Simulation summary

compound	system	functional	remark	log10 of the net turnover frequency in s⁻¹ at 150 °C, neglecting competing reactions	log10 of the net turnover frequency in s⁻¹ at 250 °C, neglecting competing reactions	log10 of the net turnover frequency in s⁻¹ at 350 °C, neglecting competing reactions
methyl-functionalized amorphous SiO$_2$ (model of SiOCH) with 2.8 Si-CH$_3$/nm² and 1.4 OH/nm²	reaction O-H* + RuCp2 → O-Ru(C5H5)* + CpH (RuCp2 = bis(cyclopentadienyl)ruthenium) at a full inhibitor layer of acetic acid (bound by AcOH + OH* → C2H3O2* + H2O; 0.7 per nm²), 10 Pa gas pressure, 1.45 nm² cell	transition-state theory on optB88-vdW//r2SCAN+rVV10	not checked against measurements; one patch of a glass that a learned potential made; the slab may have a lower form; with estimated vibrations	-21.6	-16.6	-13.4